Computed values

When the reaction Cu(acac)2(g) → Cu(s) + 3/2 Hacac(g) + 1/2 CH2CO(g) + 1/2 C2H2(g) + 1/2 CO(g) (Hacac: acetylacetone (enol), acac: acetylacetonate) is calculated with ωB97M(2) with measured sublimation enthalpies (remark: the same calculation in ωB97M-V missed its lab check), the reaction enthalpy at 298 K is 1.46 eV.